First-principles data

orthorhombic TiPtCuAl3 intermetallic [Amm2, No. 38], at 1.5 GPa by PET-MAD-S 1.6 (machine-learned potential) -> volume per atom 14.3 Å3/atom
trigonal HfTiPtSe6 (hafnium titanium platinum selenide) [P3m1, No. 156], +3% biaxial strain in the (0001) plane by PBE+D3(BJ) -> volume per atom 22.7 Å3/atom